First-principles data

The reaction Cl* + MoOCl4 → MoOCl5* (bound by one of its O in the place of that Cl) on 2×1-reconstructed Si(100) with both atoms of each dimer terminated by one Cl apiece (in-plane cell area 1.18 nm²) was studied in r²SCAN+rVV10 (remark: this method missed its lab check on barriers), where its E_TS − E_IS, with the adsorbed state as initial state (IS) equals 1.05 eV and its ΔE‡ relative to the separated reactants equals 0.60 eV.
The reaction [C4H7O2]* + MoCl5 → Cl* + [C4H7O2]MoCl4* at a full inhibitor layer of butanoic acid (bound by nPrCOOH → C4H7O2* + ½ H2; 5.6 per nm²) on bare TiN(100) (1.78 nm² cell) was studied in optB88-vdW//r²SCAN+rVV10 (remark: not checked against measurements; from a constrained structure, not a true saddle; the adsorbed precursor is ionized, so this holds only at about one per cell), where its E_TS − E_IS, with the adsorbed state as initial state (IS) equals 3.67 eV.